* K2ZnSiTe4 (I-42m): r2SCAN+rVV10 ΔE(VB1–VB2) 0.00 eV
* La4C7 (P21/c): r2SCAN meta-GGA smallest carbon–carbon separation d_min 1.32 Å, closest La–C contact distance 2.57 Å
* Ni6RuGa (Fmmm): r2SCAN meta-GGA reflectance (λ = 450 nm) 64 %, reflectance (λ = 550 nm) 66 %, reflectance (λ = 633 nm) 68 %, reflectance (λ = 650 nm) 69 %
* K4TlPu3Se8 (R-3m): r2SCAN+rVV10 density of states at the Fermi level 0.98 per eV per atom
* Li2CePuSe4 (P2/m): r2SCAN meta-GGA closest Li–Se contact distance 2.88 Å, closest Pu–Se contact distance 2.93 Å, closest Ce–Se contact distance 2.96 Å
* ordered Hg0.75Zn0.25Te (I-42m): r2SCAN+rVV10 calculated Eg 0.00 eV
* C16H20Cl2FeMnN6O2 (P-1): r2SCAN+rVV10 elastic stiffness constant C24 -0.7 GPa, elastic stiffness constant C25 0.3 GPa, elastic stiffness constant C26 0.9 GPa, elastic stiffness constant C34 2.9 GPa, elastic stiffness constant C35 0.3 GPa, elastic stiffness constant C36 -1.3 GPa
* SmYO2S (P3m1): r2SCAN meta-GGA volume per atom 17.1 Å³ per atom
* Cs2UAs2S6 (C2/m): r2SCAN+rVV10 Cs 5p orbital occupancy per atom 6.0, Cs 5p-band center vs. VBM (occupied states) -7.51 eV, U 6d orbital occupancy per atom 2.9, U 5f orbital occupancy per atom 2.8, U 5f-band center vs. VBM (occupied states) -1.20 eV, As 4s orbital occupancy per atom 1.7
* ordered BaAuAs0.5P0.5 (P-6m2): r2SCAN+rVV10 imaginary part of the dielectric constant due to interband transitions at 3 eV 8.8, imaginary part of the dielectric constant due to interband transitions at 5 eV 7.7
* CaNi2GeP (I4mm): r2SCAN meta-GGA C_abs/V of a small sphere in water (400–700 nm) 18 μm²/μm³, C_abs/V of a small sphere in water (700–1350 nm) 9.9 μm²/μm³
* Pt5Cu2Ge (Pbam): r2SCAN meta-GGA closest Pt–Ge contact distance 2.52 Å, closest Pt–Cu contact distance 2.63 Å
* Ca3Zn3Al8 (Immm): r2SCAN meta-GGA imaginary part of the dielectric constant due to interband transitions at 3 eV 17, imaginary part of the dielectric constant due to interband transitions at 5 eV 4.4
* Sc6C2AsS3 (C2/m): r2SCAN meta-GGA C_abs/V of a small sphere in water (400–700 nm) 10 μm²/μm³, C_abs/V of a small sphere in water (700–1350 nm) 3.9 μm²/μm³
* HfRh5As (P4/mmm): r2SCAN meta-GGA Hf-5d N(EF) per eV per Hf atom 0.24, Rh-4d N(EF) per eV per Rh atom 0.69, As-4s N(EF) per eV per As atom 0.066, As-4p N(EF) per eV per As atom 0.16
* Rb2HgPb (Cmcm): r2SCAN meta-GGA volume per atom 43.0 Å³ per atom
* BiCoO(AsO4) (P-1): r2SCAN+U effective mass of holes at 13° to the b-axis 4.5 m_0, m* of holes at 30° from the a-axis 8.4 m_0, mh* (24° from c*) 12 m_0
* RaCoAm2S5 (I4/mcm): r2SCAN meta-GGA Co spin moment magnitude (with SOC) 2.29 μ_B, Am spin moment magnitude (with SOC) 5.70 μ_B, S spin moment magnitude (with SOC) 0.15 μ_B, net spin moment μS from a spin-orbit calculation 8.70 μB per formula unit
* AuIn2S (R-3m): r2SCAN meta-GGA density of states at the Fermi level 0.28 per eV per atom
* Na2WMoO6 (P21/c): r2SCAN+U formation energy from the elements -2.19 eV atom⁻¹
* Ca4ZrN4 (P-1): r2SCAN meta-GGA Zr 4d orbital occupancy per atom 2.6, Zr 4d-band center vs. VBM (occupied states) -1.82 eV, N 2p orbital occupancy per atom 4.6, N 2p-band center vs. VBM (occupied states) -1.15 eV
* LaYNi10 (Pmmm): r2SCAN meta-GGA mean net atomic charge of La from Bader analysis 1.43 e, mean net atomic charge of Y from Bader analysis 1.74 e, mean net atomic charge of Ni from Bader analysis -0.32 e
* Pd4Cu3Sb (Pmma): r2SCAN meta-GGA mean ε2 over 800–2500 nm (interband only, no Drude term) 39
* PtAg2Au6 (C2/m): r2SCAN meta-GGA imaginary part of the dielectric constant due to interband transitions at 3 eV 8.3, imaginary part of the dielectric constant due to interband transitions at 5 eV 4.9
* Hf2MnCu (Fm-3m): r2SCAN meta-GGA bare conduction-electron plasma energy Ep 4.36 eV, lowest bulk plasmon energy 15.94 eV, −ε1/ε2 at 633 nm 0.09, solar energy absorption of an opaque layer 43 %, luminous transmittance of a 10 nm thick film 25 %, mean ε2 over 800–2500 nm (interband only, no Drude term) 34
* zeta-Mn2N (Pbcn): r2SCAN meta-GGA net magnetization 0.00 μB/atom
* KNb3O8 (Pmmn): r2SCAN meta-GGA closest Nb–O contact distance 1.75 Å, closest K–O contact distance 2.66 Å
* LiGdCu2P2 (P-3m1): r2SCAN meta-GGA mean net atomic charge of Li from Bader analysis 0.86 e, mean net atomic charge of Gd from Bader analysis 1.67 e, mean net atomic charge of Cu from Bader analysis 0.05 e, mean net atomic charge of P from Bader analysis -1.31 e
* α-Mg2SiO4: r2SCAN shifted to the HSE06 gap refractive index in the long-wavelength limit 1.63, electronic dielectric constant 2.64, RI at 589 nm 1.64, static electronic birefringence 0.022, Δn at 589 nm 0.023, νd 78 [expt.: refractive index = 1.63 (forsterite, at 589 nm, single value), size of the birefringence = 0.035 (forsterite, at 589 nm, gamma minus alpha)]
* Ba2SrI6 (P-62m): r2SCAN shifted to the HSE06 gap+SOC refractive index in the long-wavelength limit 2.07, electronic dielectric constant 4.29, RI at 589 nm 2.14, static electronic birefringence 0.035, Δn at 589 nm 0.041, νd 21
* Bi2ScIrO8 (Cmmm): HSE06 hybrid DFT calculated Eg 0.00 eV
* Sr3Pd2Au2Ge4 (Immm): r2SCAN meta-GGA imaginary part of the dielectric constant due to interband transitions at 3 eV 7.6, imaginary part of the dielectric constant due to interband transitions at 5 eV 7.0